First-principles data

Within HSE06, Y3Pt2AgIn3 (space group P-62m) is found to have an electronic density of states near the Fermi level (within about 0.2 eV) of 0.409 states/eV per atom.

Within r²SCAN, InGaTe (space group P3m1) is found to have an electronic density of states near the Fermi level (within about 0.2 eV) of 0.306 states/eV per atom and an average Fermi velocity of 8.129 10⁵ m/s.

Within r²SCAN, the (101) surface of V3Mo2Rh (space group P4/mmm) (8.6 Å film) is found to have an electronic density of states near the Fermi level (within about 0.2 eV) of 0.945 states/eV per atom.

the In₄Pd (101) surface (space group P4/nbm, No. 125) (thickness t = 4.3 Å) was studied in r²SCAN, where its electronic density of states near the Fermi level (within about 0.2 eV) equals 0.387 states/eV per atom.